Calculated properties

| formula | space group | case | method | remark | substitution energy [eV] |
|---|---|---|---|---|---|
| Zn7Al | Fm-3m | Si substituting for Al, 1 in 4 | PET-OMAD-S (machine-learned potential) | - | 0.50 |
| trigonal Ca<sub>9</sub>Sn<sub>3</sub>O<sub>2</sub> | P-3m1, trigonal | point defect As<sub>Sn</sub> (site 2 of 2), 1/6 substitution | HSE06 hybrid DFT | doubtful: it includes the strain energy of another functional's geometry | 0.14 |
| Zr3IrN | Cmcm | Sn substituting for Zr (15-fold site), 1 in 18 | r²SCAN+SOC | doubtful: it includes the strain energy of another functional's geometry | 1.80 |
| tetragonal HfPdCu | P4/nmm, tetragonal | point defect Co<sub>Pd</sub>, 1/8 substitution | HSE06 hybrid DFT | - | 1.97 |
| monoclinic ZnGa<sub>4</sub>GeN<sub>6</sub> | Cm, monoclinic | point defect B<sub>Ga</sub> (site 1 of 2), 1/12 substitution | r²SCAN+D3(BJ)-ATM | doubtful: the cell isn't fully relaxed | 0.84 |
| NiAl3 | Pnma | Ga substituting for Ni, 1 in 8 | DFT (PBEsol) | - | 2.23 |
| Ga3AlP4 | I212121 | Ge substituting for Al, 1 in 4 | DFT (PBEsol) | - | 1.81 |
| orthorhombic Zn<sub>2</sub>HfO<sub>4</sub> | Imma, orthorhombic | point defect Cd<sub>Zn</sub> (4-fold site), 1/8 substitution | DFT-LDA | doubtful: it includes the strain energy of another functional's geometry | 0.90 |
| orthorhombic MgCd<sub>3</sub>Sn<sub>2</sub>O<sub>8</sub> | Imm2, orthorhombic | point defect Sb<sub>Sn</sub>, 1/4 substitution | r2SCAN meta-GGA | doubtful | 1.58 |
| Pb5Sn3S4Se4 | Pmm2 | Al substituting for Sn (site 3 of 3), 1 in 6 | r2SCAN meta-GGA | - | 0.12 |
| Ti3Rh | Cmcm | Nb substituting for Ti (site 1 of 2), 1 in 24 | HSE06 hybrid DFT | doubtful: it includes the strain energy of another functional's geometry | 0.19 |
| CdSiP<sub>2</sub> chalcopyrite | - | point defect Sb<sub>P</sub>, 1/16 substitution | PET-OMAD-S+D3(BJ) (machine-learned potential) | - | 0.98 |
| MnFe3Co3Pt | P4mm | Ni substituting for Mn, 1 in 4 | r2SCAN meta-GGA | not the ground state; doubtful: it includes the strain energy of another functional's geometry | 0.21 |
| Zr6BiSb | Pm-3 | Cd substituting for Bi, 1 in 4 | r2SCAN meta-GGA | - | 0.71 |
| tetragonal TiPtNiZn | I-4m2, tetragonal | point defect Hf<sub>Ti</sub>, 1/8 substitution | r2SCAN meta-GGA | - | 0.02 |
| D03 Fe<sub>3</sub>Ga | - | point defect Ti<sub>Ga</sub>, 1/8 substitution | PET-OMat-S (machine-learned potential) | - | -0.30 |
| C15 NbCr<sub>2</sub> | Fd-3m, cubic | point defect Au<sub>Nb</sub>, 1/8 substitution | r2SCAN meta-GGA | - | 0.70 |
| rhombohedral Cd<sub>7</sub>Se<sub>3</sub>Te<sub>4</sub> | R3m, rhombohedral | point defect As<sub>Te</sub> (site 1 of 4), 1/12 substitution | r2SCAN meta-GGA | - | 1.53 |
| tetragonal SiS<sub>2</sub> | - | point defect Se<sub>Si</sub>, 1/8 substitution | r2SCAN meta-GGA | - | 4.32 |
| monoclinic Ca<sub>2</sub>GaAl<sub>2</sub> | C2/m, monoclinic | point defect Li<sub>Ga</sub>, 1/6 substitution | PET-MAD-S 1.6 (machine-learned potential) | - | 1.27 |
| trigonal AuCu<sub>2</sub>InSn<sub>4</sub> | P-3m1, trigonal | point defect Pt<sub>Cu</sub>, 1/8 substitution | vdW-DF-cx | doubtful: it includes the strain energy of another functional's geometry | -1.10 |
| Mn5Si3-type Zr<sub>5</sub>Si<sub>3</sub> | - | point defect Ca<sub>Zr</sub> (15-fold site), 1/20 substitution | HSE06 hybrid DFT | - | 1.60 |
| tetragonal Hf<sub>2</sub>Pt<sub>9</sub>Zn | P4/mmm, tetragonal | point defect Pd<sub>Pt</sub> (site 2 of 4), 1/18 substitution | DFT (PBEsol) | - | 0.20 |
| trigonal Pb<sub>6</sub>S<sub>5</sub>Se | P-3m1, trigonal | point defect I<sub>S</sub> (site 2 of 3), 1/15 substitution | SevenNet-0 (machine-learned potential) | - | -0.05 |
| monoclinic CsVP<sub>2</sub>S<sub>7</sub> | C2, monoclinic | point defect Sb<sub>P</sub>, 1/6 substitution | optB88-vdW | doubtful: it includes the strain energy of another functional's geometry | 0.81 |
| PtCoO2 | R-3m | Cu substituting for Pt, 1 in 7 | WC | doubtful: it includes the strain energy of another functional's geometry | 0.22 |
| tetragonal Cs<sub>2</sub>CuBrCl<sub>6</sub> | I4/mmm, tetragonal | point defect I<sub>Br</sub>, 1/4 substitution | DFT-LDA | doubtful: it includes the strain energy of another functional's geometry | -0.08 |
| rhombohedral Pb<sub>2</sub>SeTe | R3m, rhombohedral | point defect P<sub>Se</sub>, 1/7 substitution | DFT (PBEsol) | - | 1.72 |
| vysotskite (PdS) | - | point defect Bi<sub>Pd</sub> (site 3 of 3), 1/16 substitution | PET-OMat-S (machine-learned potential) | - | 0.53 |
| tetragonal InPO<sub>4</sub> | I4<sub>1</sub>/amd, tetragonal | point defect Ge<sub>In</sub>, 1/6 substitution | r2SCAN meta-GGA | - | 3.28 |
| α-Sn | Fd-3m, cubic | point defect Ni<sub>Sn</sub>, 1/32 substitution | BEEF-vdW | doubtful | 1.14 |
| trigonal Ga<sub>3</sub>As<sub>2</sub>Sb | P31m, trigonal | point defect Ge<sub>As</sub> (site 2 of 2), 1/12 substitution | PBEsol+D3(BJ) | doubtful: it includes the strain energy of another functional's geometry | 0.79 |